Computed values

We ran PBE0-D3(BJ)/SMD//B3LYP-D4 with no outer waters and a literature proton hydration energy on the aqueous equilibrium [Hf(H2O)8]⁴⁺ ⇌ [Hf(OH)(H2O)7]³⁺ + H⁺ (remark: the same calculation in ωB97M-V/SMD missed its lab check; the method's mean absolute error on like measurements is 4.1 log units) and found that its pKa value at 25 °C is -6.4.
We ran r²SCAN-D4/SMD//B3LYP-D4 with no outer waters and a literature proton hydration energy on the reaction [Ni(H2O)6]²⁺ ⇌ [Ni(OH)(H2O)5]⁺ + H⁺ in aqueous solution (remark: the same calculation in ωB97M-V/SMD missed its lab check; the method's mean absolute error on like measurements is 4.0 log units) and found that its pKa value at 25 °C is 9.1.